Q: What does PBEsol give for Na2AgAsS4 in #31 (same cell size and shape as AgCu2AsS4)?
A: The average electron effective mass is 0.32 m_e.

Q: What does GFN1-xTB (tight binding) give for NiIr8 in #139?
A: The B0 is 166 GPa.